Computed values

When CaScNi2Al4 [Amm2] is calculated with r²SCAN, the calculated energy gap is 0.0 eV.